Simulation summary

Q: What does PET-OMat-S (machine-learned potential) give for rhombohedral PbSnSeTe (R3m) (-1.2% biaxial strain in the (0001) plane)?
A: The total energy per atom referenced to zero strain is 1.609 meV/atom and the avg. in-plane stress (+ = tension) is -0.634 GPa.

Q: What does GFN1-xTB (tight binding) give for 2H-WSe2 (P63/mmc) (+1% biaxial strain in the (0001) plane)?
A: The total energy per atom referenced to zero strain is 2.356 meV/atom and the avg. in-plane stress (+ = tension) is 1.954 GPa.

Q: What does DFT-PBE give for CuNbO3 (R-3c) (+1% biaxial strain in the (0001) plane)?
A: The total energy per atom referenced to zero strain is 1.909 meV/atom.

Task: estimate the GFN1-xTB (tight binding) result for rhombohedral indium aluminum phosphide InAlP2 (R3m) (+1.2% uniaxial strain along [11-20]).
Answer: total energy per atom referenced to zero strain 0.806 meV/atom and longitudinal stress in uniaxial tension (+) or compression (−) 0.914 GPa

Q: What does CHGNet 0.3.0 (machine-learned potential) give for orthorhombic vanadium niobium selenide VNbSe4 (Cmmm) (-2% biaxial strain in the (001) plane)?
A: The total energy per atom referenced to zero strain is 5.472 meV/atom and the avg. in-plane stress (+ = tension) is -1.643 GPa.

Q: What does PET-OMat-S (machine-learned potential) give for trigonal Ga6N3P2As (P3m1) (+2.4% biaxial strain in the (0001) plane, other dimensions held)?
A: The total energy per atom referenced to zero strain is 11.85 meV/atom and the avg. in-plane stress (+ = tension) is 4.521 GPa.

Q: What does Stillinger-Weber (force field) give for trigonal Zn3S2Se (P3m1) (-4.5% biaxial strain in the (0001) plane, other dimensions held)?
A: The total energy per atom referenced to zero strain is 67.74 meV/atom and the avg. in-plane stress (+ = tension) is -15.12 GPa.

Task: estimate the DFT-PBEsol result for Al2PSb (R3m) (+1% biaxial strain in the (0001) plane).
Answer: total energy per atom referenced to zero strain 2.094 meV/atom and avg. in-plane stress (+ = tension) 1.359 GPa

Q: What does r2SCAN+rVV10 give for monoclinic tungsten molybdenum oxide WMo3O12 (Pm) (+2.4% biaxial strain in the (001) plane)?
A: The total energy per atom referenced to zero strain is 10.45 meV/atom and the avg. in-plane stress (+ = tension) is 5.367 GPa.

Task: estimate the rev-vdW-DF2 result for monoclinic Ge4S2SeTe (Pm) (+1% biaxial strain in the (001) plane).
Answer: total energy per atom referenced to zero strain 1.197 meV/atom and avg. in-plane stress (+ = tension) 0.850 GPa

Q: What does MACE-MPA-0 (machine-learned potential) give for tetragonal nickel indium arsenide Ni6InAs (P4/mmm) (-1% biaxial strain in the (001) plane)?
A: The total energy per atom referenced to zero strain is 1.670 meV/atom and the avg. in-plane stress (+ = tension) is -2.205 GPa.

Q: What does PET-OMat-S (machine-learned potential) give for orthorhombic Au-Ag-Cu-In compound AuAg2CuIn12 (Pmm2) (+1.6% biaxial strain in the (100) plane, other dimensions held)?
A: The total energy per atom referenced to zero strain is 2.939 meV/atom and the avg. in-plane stress (+ = tension) is 1.107 GPa.

Q: What does PET-OMat-S (machine-learned potential) give for tetragonal Fe-Pt-Ni compound Fe2Pt3Ni3 (P4mm) (+2% biaxial strain in the (001) plane)?
A: The total energy per atom referenced to zero strain is 7.047 meV/atom and the avg. in-plane stress (+ = tension) is 4.018 GPa.

Task: estimate the PET-OMat-S (machine-learned potential) result for monoclinic ZrGeSi (C2/c) (-3.6% uniaxial strain along [001]).
Answer: total energy per atom referenced to zero strain 16.68 meV/atom and longitudinal stress in uniaxial tension (+) or compression (−) -8.531 GPa

Task: estimate the DFT (LDA) result for hexagonal magnesium sulfide MgS (P63mc) (+2.4% biaxial strain in the (0001) plane).
Answer: total energy per atom referenced to zero strain 7.556 meV/atom and avg. in-plane stress (+ = tension) 2.261 GPa

Q: What does PET-OMat-S (machine-learned potential) give for monoclinic Cd6S3Se2Te (Cm) (-1% uniaxial strain along [001])?
A: The total energy per atom referenced to zero strain is 0.356 meV/atom and the longitudinal stress in uniaxial tension (+) or compression (−) is -0.389 GPa.